Computed values

Task: estimate the r2SCAN meta-GGA result for EuZn7Ni8(CN)32 (No. 23).
Answer: density 2.32 g/cm³, energy above competing phases 252 meV/atom and cohesive energy 5.44 eV/atom

Q: What does HSE06 hybrid DFT give for ordered Hg<sub>0.5</sub>Zn<sub>0.5</sub>O (R-3m, rhombohedral)?
A: The volume is 13.7 Å³ per atom.

Task: estimate the RPBE result for the Ni<sub>13</sub>Pt<sub>11</sub> (0001) surface (P-3m1, trigonal) (remark: on the Ni3Pt side of (0001), O next to Ni, H to Pt).
Answer: barrier to splitting gaseous H2O in RPBE 0.54 eV, barrier to splitting adsorbed H2O in RPBE 0.70 eV, transition-state energy for splitting H2O in RPBE 0.54 eV and energy of H2O's fragments side by side in RPBE 0.03 eV

Task: estimate the r2SCAN meta-GGA result for MnSi (manganese monosilicide) (P4/mmm, tetragonal).
Answer: density 6.20 g/cm³, energy above competing phases 166 meV/atom, cohesive energy 4.11 eV/atom and states at Fermi level 0.51 per eV per atom
As measured, MnSi (P213) has a density of 5.9 g/cm³ (given as specific gravity).

Q: What does r2SCAN+rVV10 give for KIn(SH)3 (R-3)?
A: The volume is 22.2 Å³ per atom.

Q: What does RPBE give for the GaMg<sub>2</sub>Rh (0001) surface (P6<sub>3</sub>/mmc, hexagonal) (slab: large)?
A: The adsorption energy of H by RPBE is -0.35 eV, the adsorption energy of CH3 by RPBE is 0.91 eV and the adsorption energy of H less that of CH3 by RPBE is -1.25 eV.

Q: What does r2SCAN meta-GGA give for Al2SiO5 (Pnnm)?
A: The density is 3.15 g/cm³, the energy above competing phases is -4 meV/atom and the cohesive energy is 6.46 eV/atom.
As measured, Al2SiO5 (Pnnm) has a density of 3.17 g/cm³ (andalusite, single crystal).

Task: estimate the r2SCAN meta-GGA result for the Al<sub>2</sub>GaP<sub>3</sub> (33-1) surface (Cc, monoclinic).
Answer: surface energy 1.00 J/m²

Task: estimate the derived from HSE06, and from the study of self-trapping (r2SCAN+rVV10, with the carrier's self-interaction removed) result for H<sub>2</sub>KS<sub>3</sub> (P-1, triclinic).
Answer: calculated band gap less the depth of the self-trapped hole's level 1.57 eV

Task: estimate the r2SCAN meta-GGA result for ReGaAl (I4mm).
Answer: largest atomic moment 0.52 μB, magnetisation 0.21 T, size of the spin polarisation at Fermi level 33 % and lead of parallel spins over the best other order 33.2 meV per magnetic atom

Task: estimate the HSE06 hybrid DFT result for BeGeN<sub>2</sub> (Pmc2<sub>1</sub>, orthorhombic).
Answer: least vertical distance from the electrons' band to the next, near its edge, in HSE06, up to 5 eV 1.27 eV

Task: estimate the r2SCAN meta-GGA result for BiSbO4 (P2/c).
Answer: energy of formation -1.45 eV per atom